PBEsol predicts that monoclinic Nb2NiPt (P2/m, No. 10) (-0.75% biaxial strain in the (001) plane) has a calculated energy gap of 0.00 eV.